Simulation summary

A C atom (bonded to O and Mo; one of 6 alike) of intact adsorbed Mo(CO)6 on OH-terminated m-ZrO₂(1̄11) (4.5 bridging OH nm⁻²) (coverage 0.75 per nm²) was studied in r2SCAN ΔSCF on r2SCAN+rVV10 geometries (remark: not checked against measurements), where its initial-state part of the C 1s shift (relative to C bonded to O and Mo in gaseous hexacarbonylmolybdenum) equals 0.30 eV. LiNbO3 in R3c (LiNbO3-type structure, in hydrostatic tension) was studied in HSE06 on r2SCAN geometries (remark: past the first instability in r2SCAN; on a coarse k-mesh that may miss the band edges), where its bandgap at the r2SCAN peak stress equals 4.87 eV. Within DD-PBE0 on r2SCAN geometries, interstitial Ga in amorphous SiO₂ (charge 0, mean over cells' lowest sites) (remark: not checked against measurements; a learned potential made the glass) is found to have a solution energy relative to an isolated Ga atom of -0.03 eV. Within r2SCAN on HSE06 geometries, a pair made of nitrogen at the oxygen position and nitrogen at the oxygen position (N_O–N_O) in β-Ga₂O₃ in C2/m, no. 12 (charge +1, spin 1/2, on the O site with 3 Ga at a mean 1.87 Å and the O site with 3 Ga at a mean 1.87 Å, about C2h symmetry) (remark: this charge is never the stable one) is found to have a total spin population on the Ga atoms of 0.09 electrons, a total spin population on the N atoms of 0.74 electrons and a total spin population on the O atoms of 0.17 electrons. O-deficient, Ba-doped monoclinic HfO₂ (P21/c), 3.12% of cation sites holding Ba and 1.56% of O sites empty for charge neutrality (clamped to the polar phase's (111) plane at -2% biaxial strain, in its own lowest orientation, one quasi-random Hf31BaO63 cell) was studied in r²SCAN (remark: not checked against measurements; the monoclinic phase is strongly distorted), where its minimum pseudocubic lattice parameter equals 5.063 angstrom, its intermediate pseudocubic lattice constant equals 5.150 angstrom and its long-axis lattice parameter of the pseudocubic cell equals 5.373 angstrom. Within PBEsol + Landauer transport, carbon interstitial at the 40.5° asymmetric Σ23 grain boundary (5 1̄4 3)/(5̄ 1̄3 6) in body-centered cubic molybdenum (site ranked 34 of 82 from the most stable by a learned potential, 0.66 solute atoms per nm²) (remark: the same calculation in r2SCAN missed its lab check on pure metals' clean boundaries) is found to have a solute-induced increase in specific grain boundary resistance of 0.057 fΩ m², a specific resistance of 0.949 fΩ m², an average probability that an electron coming from the (5 1̄4 3) grain is reflected of 54.6 %, an average probability that an electron coming from the (5̄ 1̄3 6) grain is reflected of 54.1 % and a Landauer–Büttiker conductance per unit area of 0.5731 ×10¹⁵ S/m². the gas-phase dissociative ionization e⁻ + Nb(NtBu)(NEt2)2 → Nb(NtBu)(NEt2)⁺ (rearranged) + NEt2 + 2 e⁻ was studied in r2SCAN-D4//ωB97X-D3(BJ) (remark: not checked against measurements), where its thermochemical reaction threshold ΔE(0 K) equals 8.96 eV. Within r2SCAN-D4//ωB97X-D3(BJ), e + SiH₂FCl → Cl + SiH₂F+ + 2e (dissociative ionization, gas phase) (remark: not checked against measurements) is found to have a thermochemical reaction threshold ΔE(0 K) of 13.06 eV. Within r2SCAN+rVV10, a 0°-aligned SnSe₂-on-GaSe heterobilayer with AbbA-BcA stacking order (sites lettered from the bottom, anions in capitals, strained to a common lattice) (remark: not checked against measurements) is found to have a valence-band maximum (VBM) energy referenced to the upper vacuum level, at a fraction 0.21 of the path from Γ to K of -5.967 eV, a layer-resolved VBM weight (layer 1, numbered bottom to top) of 86 %, a layer-resolved VBM weight (layer 2, numbered bottom to top) of 14 %, an energy of the conduction band bottom at M with the top-side vacuum level set to zero of -5.184 eV, a layer 1 contribution to the CBM (layers counted from the bottom) of 3 % and a layer 2 contribution to the CBM (layers counted from the bottom) of 97 %. CH₄ adsorbed on Si-terminated PtSi(011) (axes b < a < c) was studied in RPBE//rev-vdW-DF2 (remark: the same calculation in rev-vdW-DF2 missed its lab check), where its chemisorption or physisorption energy (negative if bound) equals 0.07 eV. An In atom (bonded to 6 O at 2.09 to 2.25 Å) in amorphous form of In₂O₃ (defect-free, quenched sample 3) was studied in HSE06 on r2SCAN geometries (remark: such values missed their lab check, which had only other elements; a learned potential made the glass; the sign means little, as η is near 1), where its C_Q(¹¹⁵In) equals 222 MHz. the transition structure for formation of SiHBr₃ and Al(CH₃)₂Br via gas-phase ligand exchange of SiBr₄ with AlH(CH₃)₂ (singlet path, step 1 of 2) was studied in ωB97X-D3(BJ), where its imaginary-mode wavenumber (magnitude) equals 158 cm⁻¹ and its total Hirshfeld charge of the reactant 1 fragment equals 0.14 e.